Computed values

melt-quenched amorphous InGaZnO4 (quench rate 270 K/ps), O atom (bonded to 2 In and 1 Zn; to 1 In, 1 Ga and 1 Zn without the defect; 2.19 Å from the defect) at an O vacancy (charge +2; the missing O was bonded to 2 In and 1 Zn; nearest metals Zn at 2.0 Å, In at 2.0 Å, In at 2.6 Å, Ga at 3.1 Å and Ga at 3.2 Å) by HSE06 on r2SCAN geometries (remark: such values missed their lab check; a learned potential made the glass) => quadrupole coupling C_Q of ¹⁷O 5.97 MHz